Calculated properties

Mo2Te3 (C2/c) was studied in r²SCAN+rVV10, where its ΔE$_f$ equals -0.25 eV/atom.

Ti18TaFeC20 (I4/m) was studied in DFT (r2SCAN), where its ΔE$_f$ equals -0.88 eV/atom.

Cd$_2$CuO$_3$ (No. 14) was studied in r²SCAN+U, where its ΔE$_f$ equals -1.07 eV/atom.

ZrGaBiO$_5$ (No. 14) was studied in r²SCAN+rVV10, where its ΔE$_f$ equals -2.48 eV/atom.